| formula | space group | case | method | theoretical smallest direct gap [eV] |
|---|---|---|---|---|
| CsLuS2 | P63/mmc, #194 | under biaxial strain of +3% in the (0001) plane | PW91 | 2.904 |